DFT results

- wurtzite ZnO (P63mc), Sb on Zn's site, charge +3, no free-carrier scattering, 1e20 defects/cm³: HSE06 (partly with r²SCAN force constants) + T-matrix and Boltzmann transport (remark: the same calculation in r2SCAN missed its lab check on dopants that give free carriers; the defect's scattering is probably a little low; the change in the bonds probably reaches beyond the atoms calculated) mean inverse phonon lifetime at 1.5 THz from defect-induced force-constant changes alone 9.0 ns⁻¹, mean inverse phonon lifetime at 2 THz from defect-induced force-constant changes alone 41 ns⁻¹, mean inverse phonon lifetime at 3 THz from defect-induced force-constant changes alone 110 ns⁻¹, mean inverse phonon lifetime at 4 THz from defect-induced force-constant changes alone 100 ns⁻¹
- Fe-doped 2H-WS2 monolayer (free-standing) with Fe replacing W and a neighbouring adsorbed H atom: HSE06 (remark: not checked against measurements) pair binding energy (energy released on pairing) for neutral defects 1.62 eV
- a-SiO2 (4.1 Si-CH3/nm²), etch step (*O)2Si(CH3)2 + HCl(g) → (*O)2SiCl(CH3) + CH4(g) (HCl replacing CH3), central Si with r(Si–O) = 1.64, 1.65 Å and r(Si–C) = 1.84, 1.85 Å before reaction, scissile bond 1.84 Å, A_cell = 1.45 nm²: HSE06-D3(BJ)//r²SCAN+rVV10 (remark: not checked against measurements; one patch of a glass that a learned potential made; one site of one small amorphous model) pre-reaction adsorption energy (negative = favorable) -0.33 eV
- HfN (Fm-3m), substitutional Co impurity at the N site (Co_N), Δμ_i ≤ 0 and vacancy E_f ≥ 0 as the only bounds on the rich limits, no limits from other compounds: RPBE on r²SCAN geometries (remark: not checked against measurements) solution energy of Co under Hf-rich conditions, relative to bulk Co 1.84 eV, solution energy of Co under N-rich conditions, relative to bulk Co 2.61 eV
- clean (100) surface of TiN, reaction [C4H7O]* + Mo(NtBu)2(NMe2)2 → NMe2* + [C4H7O]Mo(NtBu)2(NMe2)* (Mo(NtBu)2(NMe2)2 = bis(tert-butylimido)bis(dimethylamido)molybdenum) at a full inhibitor layer of butanal (bound by butanal → C4H7O* + ½ H2; 5.6 per nm²), 1.78 nm² periodic slab, gas held at 10 Pa: transition-state theory on rev-vdW-DF2//r²SCAN+rVV10 (remark: not checked against measurements; from a constrained structure, not a true saddle; its electronic state is in doubt; the final products' energy is unknown; with estimated vibrations) log10 of the net turnover frequency in s⁻¹ at 150 °C, neglecting competing reactions -75.1, log10 of the net turnover frequency in s⁻¹ at 250 °C, neglecting competing reactions -62.1, log10 of the net turnover frequency in s⁻¹ at 350 °C, neglecting competing reactions -53.3
- Rh(C2H5)(CO)2 adsorbed on Rh(111): rev-vdW-DF2 shortest Rh(adsorbate)–Rh(surface) bond length 2.56 Å, shortest interfacial C–Rh bond, adsorbate C to surface Rh 1.98 Å, longest Rh–C bond in the adsorbed species 2.38 Å, intra-adsorbate C–C bond length 1.49 Å, r(Rh–H) within the adsorbate 1.92 Å, r(C–H) within the adsorbate 1.17 Å
- aqueous conversion of [Ni(C3H2O4)(H2O)4] (octahedral, triplet, ligand bound by 2 carboxyl O) to [Ni(C3H2O4)(H2O)5] (octahedral, triplet, ligand bound by 1 carboxyl O), balanced by liquid water; ligand, in any protonation state: malonate: LC-ωPBE-D3(BJ)/SMD//B3LYP-D4 with no outer waters (remark: not checked against measurements) standard Gibbs energy difference (products − reactants) at 25 °C 28.5 kJ/mol
- the aqueous cleavage of the Ge-Ge bond of Ge(OH)3-GeH3 (a cluster model of germanium) by HF, 3 further explicit waters, etchant at 1 mol/L, an alternative to the lowest path found, associative path: r²SCAN-D4/SMD//B3LYP-D4 (remark: this method missed its lab check; ωB97M-V's barriers for Ge and SiGe are far above those from measured etch rates) ΔG‡ at 25 °C (maximum rise in G from the reactants or any prior minimum) 151.1 kJ/mol